DFT results

At the PBEsol ΔSCF on r2SCAN geometries level, a titanium-for-gallium substitution paired with a gallium monovacancy in monoclinic gallium(III) oxide (charge -2, on the Ga site with 4 O at 1.84 to 1.87 Å, atom: Ti with 6 O at 1.92 to 1.99 Å, part of the defect) (remark: such values missed their lab check, which had only other elements; less sure, as charge may have moved towards the hole) shows a core-level Ti 2p binding-energy shift (relative to Ti on Ga's site at charge +1) of -1.60 eV. According to LAK ΔSCF on r2SCAN geometries, a Ti atom (bonded to 4 N at 2.00 to 2.09 Å, 1 F at 2.27 Å and 1 O at 2.29 Å; bonded to the added F; in the electrode's outer plane) at F on N's site (in the electrode's outer plane) in a stack of TiN(001)/monoclinic HfO2(010)/TiN(001) capacitor (remark: atoms' shifts narrowly missed their lab check; one small model of the interface; the stack has a lower, rebuilt form) has a core-level Ti 2p binding-energy shift (relative to the same atom without the defect) of -0.21 eV. At the PBEsol ΔSCF on r2SCAN geometries level, a carbon antisite on the silicon site paired with a titanium-for-silicon substitution in 4H-silicon carbide (P6_3mc) (4H polytype, charge 0, on the Si site with 4 C at 1.88 to 1.89 Å, atom: Ti with 4 C at 1.99 to 2.04 Å, part of the defect) (remark: such values missed their lab check, which had only other elements) shows a core-level Ti 2p binding-energy shift (relative to Ti on Si's site at charge 0) of -0.04 eV. According to r2SCAN ΔSCF, a lithium-for-aluminum substitution paired with a titanium-for-aluminum substitution in AlN (aluminum nitride) (charge -1, atom: Ti with 4 N at 1.83 to 1.99 Å, part of the defect) (remark: such values missed their lab check, which had only other elements) has a core-level Ti 2p binding-energy shift (relative to Ti on Al's site at charge +1) of -1.23 eV, an initial-state part of the Ti 2p shift (relative to Ti on Al's site at charge +1) of -1.24 eV and a final-state (screening) part of the Ti 2p shift (relative to Ti on Al's site at charge +1) of 0.01 eV. At the r2SCAN ΔSCF level, a Ti atom (bonded to 1 O at 1.92 Å and 4 N at 1.99 to 2.33 Å; 2.3 Å from the defect's centre; 0.3 Å outside the electrode's outer plane) at an N vacancy (in the electrode's outer plane) in a stack of TiN(001)/a-SiO2/TiN(001) MIM structure with 1.7 added oxygen atoms per nm² (remark: atoms' shifts narrowly missed their lab check; one small model of the interface) shows a core-level Ti 2p binding-energy shift (relative to the same atom without the defect) of -0.25 eV. At the LAK ΔSCF on r2SCAN geometries level, a Ti atom (bonded to 2 O at 1.97 to 2.21 Å, 3 N at 1.99 to 2.10 Å and 1 F at 2.22 Å; bonded to the added F; in the electrode's outer plane that the polarization points towards) at interstitial F (1.1 Å outside the electrode's outer plane that the polarization points towards) in a stack of TiN(111)/orthorhombic Hf0.5Zr0.5O2/TiN(111) stack (remark: atoms' shifts narrowly missed their lab check; one small model of the interface; the stack's own moments are left out) shows a core-level Ti 2p binding-energy shift (relative to the same atom without the defect) of 0.05 eV.